At the r2SCAN+U and HSE06 level, Fe1 Mg3 O8 Si2 (space group Pmc21, orthorhombic) shows a high-frequency relative permittivity of 2.86, an ε_ionic of 4.48, a refractive index (RI) of 1.69, a refractive index anisotropy (Δn) of 0.019, a below-gap reflectance of 0.066 and an electronic contribution to the polarizability of 13.4 Å³ per formula unit.